DFT results

Crystal & Space group & Functional & Calculated smallest direct gap [eV] \\
\hline
wurtzite-derived Mg$_{2}$N$_{3}$P & - & hybrid DFT (HSE06) & 5.80 \\
calcium yttrium oxide CaY$_{2}$O$_{4}$ & Fd$\bar{3}$m & hybrid DFT (HSE06) & 5.93 \\
P$_{2}$S$_{6}$Ti & Fdd2 & hybrid DFT (HSE06) & 2.36 \\
As$_{4}$CdGeIn$_{2}$ & I$\bar{4}$2m & DFT (r2SCAN) & 0.09 \\